Calculated properties

r²SCAN gives BaIr2Ni in R3m a lowest optical phonon at the zone centre (negative if imaginary) of 45.22 cm⁻¹.
HSEsol predicts that PbSn2Si in P-6m2 ([0001] axis strained uniaxially by -3%) (remark: doubtful) has a density of states within about 0.2 eV of the Fermi level of 0.134 states/eV per atom.
GGA-PBEsol predicts that NiPdSi4 in P4/mmm has a volume of 14.4 Å³ per atom.
GGA-PBEsol gives Cu4YMg in F-43m (remark: without LO-TO splitting) a highest zone-center phonon frequency of 267 cm⁻¹.
GGA-PBEsol gives Al2In3AsSb4 in R3m (-2% biaxial strain parallel to (10-10)) a volume of 30.3 Å³ per atom.
HSE predicts that CsNaPdH2 in R3m has a calculated band gap of 2.36 eV.
r²SCAN predicts that Ti6AuAs2 in P-62m has a resistivity from phonons at 300 K (in the basal plane) of 112.3 μΩ cm, a resistivity from phonons at 300 K (along c) of 23.80 μΩ cm, an electron-phonon coupling constant λ of 0.319 and an electrons' mean free path at 300 K of 3.954 nm.
PET-MAD-S 1.6 (machine-learned potential) predicts that GaAl2InAsP3 in Pm has a volume of 22.3 Å³ per atom.
r²SCAN gives IrKO2 in P63/mmc (remark: doubtful: two programs disagree under PBEsol) a mean distance to the nearest neighbour of 2.243 Å and a mean distance from the Ir site to its 6 nearest neighbours of 2.101 Å.
r²SCAN predicts that Hg2MgSe3 in Cm has a highest zone-centre vibration of the computed cell of 282.6 cm⁻¹.
r²SCAN+D4+SOC gives Cd2Mg2KSb3 in R-3m a volume of 30.2 Å³ per atom.
GGA-PBEsol gives MgHg2BeTe4 in I-4 a bulk modulus of 44 GPa.